Calculated properties

1. Cu2BiSbS4 (space group Pmn21): HSEsol theoretical energy band gap 1.35 eV
2. Al5Ga3Te3Se3S2 (space group Pm, No. 6): PBE+D4 (remark: doubtful: it includes the strain energy of another functional's geometry) formation enthalpy -0.54 eV/atom
3. ZnAl2 (space group P-3m1), Cd substituting for Al (next to 12 Al), 1 in 16: PBE+D3 (remark: doubtful: it includes the strain energy of another functional's geometry) ΔE_sub 0.49 eV
4. ScCu2N2I (space group P-6m2, No. 187), V_Sc^{0} center, 24-atom cell: r2SCAN (remark: doubtful: a reported test of magnetic order or of stability may not show what is said of it) density of electronic states g(E) within roughly 0.4 eV on either side of the Fermi level 0.521 states/eV per atom
5. Ta3NbS8 (space group Pmm2), neutral Ta vacancy (site 3 of 3), 24-atom cell, from the pure elements: optB88-vdW (remark: doubtful: it includes the strain energy of another functional's geometry) formation energy E_f 5.09 eV
6. SrCl2, film, in (010) orientation,, about 13 Å thick, with Br for the outermost Cl: PBEsol electron affinity χ 2.69 eV
7. TaW3Si8 (space group Cmmm, No. 65): LDA (remark: doubtful: it includes the strain energy of another functional's geometry) formation enthalpy -0.45 eV/atom
8. LaYTa2O8 (space group C2, No. 5), Mo_Ta center (site 2 of 2), 1 in 8: r2SCAN net μ_spin per cell 1 μB, maximum local spin moment 0.454 μB
9. Mg4Cd2SSe2Te3 (space group Cm, No. 8): GLLB-SC electron band mass 0.25 m0
10. Mg2Ag5 (space group C2/m, No. 12): EAM (force field) (remark: without LO-TO splitting) highest phonon wavenumber at q = 0 (without LO–TO splitting) 304 cm^-1
11. MgZn2Te3(11-20) (space group P3m1, No. 156), 4.4 Å film: PBEsol theoretical minimum direct energy gap 2.535 eV
12. B2 NiMn(110) (space group Pm-3m, No. 221), 8.3 Å film: PBEsol total magnetic moment per atom 2.18 μB/atom
13. zinc-blende InAs, V_As^{0} center, 32-atom cell, As-rich: PET-OMat-S (machine-learned potential) formation energy E_f 2.19 eV
14. PdNi(11-20) (space group P-6m2, No. 187), 5.3 Å film: r2SCAN theoretical energy band gap 0.00 eV
15. CoNiGe2 (space group Pmc21, No. 26), Fe_Co center, under +2% of biaxial strain in the (100) plane (on the ordered crystal's own axes), 12.5% Fe: PBE lattice parameter a 3.315 Å, length of lattice vector b 6.062 Å, c 5.405 Å, mean dopant–neighbour distance over the 10 closest atoms 2.585 Å, atomic volume change ΔΩ/Ω0 -0.038 %
16. FeIr3 (space group Pm-3m), (111) surface, 4.3 Å film: PBE (remark: doubtful) work function φ 5.29 eV
17. HfSSe (space group P3m1, No. 156), 2D slab, 2 layers: rSCAN (remark: doubtful) electron affinity χ 5.08 eV
18. MgZnTe2 (space group Pmc21), (110) surface, 3.9 Å film: PBE ionization potential (IP) 5.61 eV
19. TiWCP (space group R3m, No. 160), Cl_P center, 1 in 7: r²SCAN+SOC density of electronic states g(E) within roughly 0.4 eV on either side of the Fermi level 0.445 states/eV per atom
20. Sn3Ge8Si3 (space group Cm): PET-OMat-S (machine-learned potential) formation enthalpy 0.07 eV/atom
21. Ga3PAs2(10-10) (space group P63mc, No. 186), 10.2 Å film: PBEsol avg. NN distance rNN 2.378 Å, slab thickness between the outermost nuclei 8.608 Å, smallest interatomic separation 2.253 Å
22. Ge2STe (space group Cm), Al substituting for Ge (site 1 of 2), 1 in 18: PBE (remark: doubtful: it includes the strain energy of another functional's geometry) ΔE_sub -0.42 eV
23. IrWO5(110) (space group Amm2, No. 38), 6.8 Å film: r2SCAN work function φ 6.67 eV
24. 2H-GaP(10-10), 6.7 Å film: PBE surface formation energy 0.62 J/m^2; vs experiment: GaP (F-43m): surface energy 1.5 J/m² (single crystal, (110) face, indentation bend fracture)